| compound | symmetry | functional | remark | formation energy [eV/atom] |
|---|---|---|---|---|
| Co3Ru3MoTi | P4mm | PET-OMat-S (machine-learned potential) | - | -0.1 |
| Sn2Nb3S5Se5 | P3m1 | r2SCAN+rVV10 | - | -0.8 |
| InAl2Y6Li3 | Immm | vdW-DF2 | doubtful: it includes the strain energy of another functional's geometry | -0.3 |
| TiZr4TaN6 | P4mm | DFT-PBEsol | - | -1.8 |